{"compound": "hexagonal lanthanum oxide", "system": "Si-O pair (Si_{La}–Oᵢ), charge +2, spin 1/2, about Cs symmetry, nucleus: La with 7 O at 2.31 to 2.73 Å, 3.3 Å from the atom with the most spin, mean of 2 alike", "method": "HSE06 hybrid DFT", "remark": "the isotropic part lacks core polarization", "¹³⁹La Fermi contact hyperfine coupling [MHz]": 0.13, "axial component T of the ¹³⁹La A-tensor (A∥ = a_iso + 2T) [MHz]": 3.39}